First-principles data

mTASK run on GaAl4As2Sb3 in Cm finished: median energy of optical transitions = 5.270 eV
DFT (PBEsol) run on yttrium hexaboride in Pm-3m, cubic, Ba on the Y site, 1 in 4 finished: energy of substitution = -0.30 eV
r2SCAN meta-GGA run on CsTlCu2Cl4 in I222, orthorhombic, (010) slab, 11.9 Å film finished: surface energy σ = 0.09 J/m2
PBEsol+DMFT run on Fe10CoPd in C2/m, monoclinic finished: largest paramagnetic-state d-shell local moment at long times = 2.353 Bohr magnetons, maximum equal-time d-shell moment = 2.647 Bohr magnetons